First-principles data

LiMnTiO4 [C2/c]
functional: DFT-r2SCAN
remark: without LO-TO splitting
highest zone-center phonon frequency: 653 cm-1